Compound; System; Functional; Remark; Result
amorphous HfO2 surface with an OH density of 6.7 nm⁻²; "reaction C3H7O* + H2O → iPrOH + OH* at a full inhibitor layer of isopropanol (bound by iPrOH + OH* → C3H7O* + H2O; 5.0 per nm²), 1.19 nm² cell, gas at 10 Pa"; transition-state theory on ωB97M-V//r2SCAN+rVV10; "r2SCAN+rVV10 missed its lab check on layers' densities and losses; an unconfirmed saddle; one patch of a glass that a learned potential made; other bonds change too; the loss may only thin the layer; the product isn't quite the equation's; the top comes before the co-reactant splits; with estimated vibrations"; "log10 of the net turnover frequency in s⁻¹ at 150 °C, neglecting competing reactions 1.9; log10 of the net turnover frequency in s⁻¹ at 250 °C, neglecting competing reactions 2.1; log10 of the net turnover frequency in s⁻¹ at 350 °C, neglecting competing reactions 2.3; log10 of the net turnover frequency in s⁻¹ at 450 °C, neglecting competing reactions 2.5"
bare ruthenium(0001); "reaction [C7H8N]* + Ru(tmm)(CO)3 → [C7H8N]Ru(tmm)(CO)2* + CO (Ru(tmm)(CO)3 = tricarbonyl(trimethylenemethane)ruthenium) at a full inhibitor layer of p-toluidine (bound by toluidine → C7H8N* + ½ H2; 1.9 per nm²), 1.57 nm² cell"; r2SCAN+rVV10; not checked against measurements; "reaction energy from the separated reactants to the adsorbed products 0.41 eV; ΔEr for non-interacting reactants going to non-interacting products 0.63 eV"
bare (100) face of TiN; "reaction Ru(tmm)(CO)3 → Ru(tmm)(CO)2* + CO* (Ru(tmm)(CO)3 = tricarbonyl(trimethylenemethane)ruthenium) at a full inhibitor layer of octylphosphonic acid (bound by OctPO3H2 → PC8H18O3* + ½ H2; 5.0 per nm²), less one molecule per cell,, 1.78 nm² cell"; rev-vdW-DF2//r2SCAN+rVV10; "not checked against measurements; from a constrained structure, not a true saddle; its electronic state is in doubt"; activation energy Ea referenced to the adsorbed state 3.72 eV
amorphous SiO2 with 4.1 OH per nm²; "reaction O-H* + RuCpEt(CO)2 → O-RuEt(CO)2* + CpH (RuCpEt(CO)2 = dicarbonyl(cyclopentadienyl)(ethyl)ruthenium) at a full inhibitor layer of acetic acid (bound by AcOH + OH* → C2H3O2* + H2O; 3.4 per nm²), less one molecule per cell,, 1.45 nm² cell, gas at 10 Pa"; transition-state theory on HSE06-D3(BJ)//r2SCAN+rVV10; "not checked against measurements; one patch of a glass that a learned potential made; the slab has a lower form; with estimated vibrations"; "Arrhenius activation energy of the reaction from the adsorbed state at 250 °C 1.45 eV; log10 of the surface reaction rate constant relative to the adsorbed state, k in s⁻¹, T = 250 °C -1.7; lg(k_rev/s⁻¹), T = 250 °C 7.1; Arrhenius activation energy for desorption of the gaseous product at 250 °C 0.85 eV; log10 k_des (k_des in s⁻¹) for the gaseous product at 250 °C 8.4; log10 of the reaction probability at 250 °C -13.7"
bare copper(111); "reaction [C3H4F3S]* + HfCl4 → Cl* + [C3H4F3S]HfCl3 at a full inhibitor layer of CF3C2H4SH (bound by CF3C2H4SH → C3H4SF3* + ½ H2; 6.1 per nm²), 1.48 nm² cell"; r2SCAN+rVV10; "not checked against measurements; a higher saddle may lie on the way; a surface atom is drawn up, over an unknown barrier; an inhibitor lifts off the surface, over an unknown barrier; from a constrained structure, not a true saddle; the products lie above the transition state"; transition-state level, with the zero of energy at the separated reactants 2.40 eV
bare W(110); "reaction C3H7O* + H2 → iPrOH + H* at a full inhibitor layer of isopropanol (bound by iPrOH → C3H7O* + ½ H2; 4.0 per nm²), 1.48 nm² cell, gas at 10 Pa"; transition-state theory on r2SCAN+rVV10; "this method missed its lab check on layers' densities and losses; a barrierless path may exist; a higher saddle may lie on the way"; "lg(k_rev/s⁻¹), T = 250 °C 12.7; log10 of the reaction probability at 250 °C -5.5"